formula, case, theory, Wiberg bond order between titanium and the coordinated carboxyl oxygen, Wiberg bond order between Ti and the oxo ligand, lowest Ti–O(H2O) WBI, greatest Ti–Ow Wiberg index among the water ligands
[TiO(C2H4O2)(H2O)4]2+ cation in aqueous media, "distorted octahedral, singlet, ligand bound by 1 carboxyl O, protonated at carboxyl O; ligand, in any protonation state: acetate", ωB97M-V/SMD//B3LYP-D4 with no outer waters, 0.15, 2.12, 0.34, 0.43